First-principles data

crystal, space group, method, plasma energy [eV], rms Fermi velocity ⟨v_F²⟩^(1/2) [×10⁵ m/s], resistivity–mean free path product (ρλ) [×10⁻¹⁶ Ω m²], lowest Drude plasma frequency [eV], largest principal value of ω_p [eV], ρλ product along the best axis [×10⁻¹⁶ Ω m²]
La2Ga, No. 62, r2SCAN meta-GGA, 2.08, 2.87, 34.8, 1.64, 2.46, 26.4
Zr4MnFe3, No. 123, r2SCAN meta-GGA, 4.76, 3.96, 9.84, 4.10, 5.05, 8.26
Nb2AuN, No. 63, r2SCAN meta-GGA, 3.79, 4.03, 14.8, 2.11, 4.59, 10.2
Y2FeSi2, C2/m, r2SCAN meta-GGA, 1.13, 1.61, 67.6, 1.06, 1.21, 57.4
CaGa2Al6, No. 123, r2SCAN meta-GGA, 6.64, 9.00, 10.9, 4.36, 7.52, 8.87
TiVZn, No. 11, r2SCAN meta-GGA, 1.46, 1.71, 42.8, 1.16, 1.77, 32.5
NiRuRhPt, No. 119, r2SCAN meta-GGA, 4.93, 3.61, 8.03, 3.58, 5.48, 6.74
β-molybdenum diboride, -, r2SCAN meta-GGA, 6.27, 6.76, 8.89, 5.55, 7.52, 6.87
Sc4SnC2Te, No. 187, r2SCAN meta-GGA, 3.78, 4.60, 20.8, 0.62, 4.61, 14.3
Au2Ga3, No. 164, r2SCAN meta-GGA, 7.89, 11.7, 9.60, 7.34, 8.15, 9.10
SrScSi4, No. 55, r2SCAN meta-GGA, 2.85, 3.92, 25.6, 2.25, 3.33, 20.4
Ta2Cr3Ge, R-3m, r2SCAN meta-GGA, 3.00, 4.17, 23.8, 2.92, 3.16, 21.4
AgGe2As3, No. 9, r2SCAN meta-GGA, 1.02, 4.16, 215, 0.81, 1.32, 130
YPt2Al, No. 194, r2SCAN meta-GGA, 4.92, 5.90, 13.4, 4.49, 5.12, 13.0
TiRh, No. 65, r2SCAN meta-GGA, 4.79, 3.66, 8.65, 4.53, 5.05, 7.75
SmCoSi2, No. 63, r2SCAN meta-GGA, 4.47, 5.30, 13.4, 2.64, 5.50, 9.07
Ti5Sb, No. 189, r2SCAN meta-GGA, 2.60, 2.11, 17.6, 2.23, 3.22, 11.1
BaScP, No. 129, r2SCAN+rVV10, 1.65, 2.30, 47.5, 1.50, 1.93, 36.5
Y2RhIr4B4, No. 69, r2SCAN meta-GGA, 3.05, 4.02, 23.0, 2.41, 3.80, 16.0
FeCo2Pt3, No. 65, r2SCAN meta-GGA, 5.71, 5.57, 12.0, 5.43, 5.96, 10.5
LiGdSi2, Pnma, r2SCAN meta-GGA, 2.48, 3.88, 34.1, 1.59, 3.55, 17.8
Sr4RhAg2, No. 12, r2SCAN meta-GGA, 2.92, 4.47, 28.3, 2.67, 3.09, 25.5
ScNi3, No. 166, r2SCAN meta-GGA, 2.88, 2.25, 15.6, 2.38, 3.10, 14.0
Cu5AuZnGa2, No. 36, r2SCAN meta-GGA, 6.09, 8.38, 11.6, 5.44, 6.59, 10.3